First-principles data

| compound | theory | remark | result |
|---|---|---|---|
| Te on the S sublattice in 2D Janus WSSe (2H, free-standing monolayer) | rev-vdW-DF2 | not checked against measurements | formation energy when neutral (from solid Te and α-S) 1.18 eV |
| Cr on Mo's site beside an adatom of H in free-standing monolayer 2H-MoSe2 | rev-vdW-DF2 | the same atoms are lower as another defect; its spin or shape changed in this method; not checked against measurements | formation energy when neutral (from bcc Cr, H2 gas and bcc Mo) 1.96 eV |
| F replacing one S atom in isolated 1L puckered GeS | r2SCAN+rVV10 | a lower bound, as the guest's own compounds aren't counted; not checked against measurements | formation energy when neutral (Ge-rich, with F from F2 gas) -1.58 eV; formation energy when neutral (S-rich, with F from F2 gas) -1.26 eV |
| Re adatom defect in free-standing monolayer WS2 (2H phase) | HSE06 | the same atoms are lower as another defect; a hybrid suits the metal reservoir poorly; not checked against measurements | formation energy when neutral (from hcp Re) 6.63 eV |
| an adatom of Pd on free-standing monolayer 1T-ZrS2 | HSE06 | a hybrid suits the metal reservoir poorly; not checked against measurements | formation energy when neutral (from fcc Pd) -0.02 eV |
| OH on S's site in free-standing monolayer MoSSe (Janus 2H) | HSE06 | not checked against measurements | formation energy when neutral (from O2 gas, H2 gas and α-S) -0.15 eV |
| Si adatom on free-standing monolayer MoSi2N4 | r2SCAN+rVV10 | not checked against measurements | formation energy when neutral (from diamond-structure Si) 4.00 eV |
| S_Se–V_Se complex with both defects in the same Se plane of free-standing monolayer 2H-WSe2 | r2SCAN+rVV10 | not checked against measurements | formation energy when neutral (from α-S and solid Se) 2.45 eV |
| Cl adatom on free-standing monolayer GaTe | r2SCAN+rVV10 | not checked against measurements | formation energy when neutral (from Cl2 gas) 0.00 eV |
| Cr_Mo–H_ad complex in free-standing monolayer 2H-MoTe2 | HSE06 | the same atoms are lower as another defect; a hybrid suits the metal reservoir poorly; not checked against measurements | formation energy when neutral (from bcc Cr, H2 gas and bcc Mo) 1.77 eV |
| Zr_Pt in free-standing monolayer 1T-PtSe2 | r2SCAN+rVV10 | not checked against measurements | formation energy when neutral (from hcp Zr and fcc Pt) -2.85 eV |
| extra Pt atom on the surface of free-standing pentagonal monolayer PdSe2 | rev-vdW-DF2 | the same atoms are lower as another defect; depends on the cell's size; not checked against measurements | formation energy when neutral (from fcc Pt) 1.76 eV |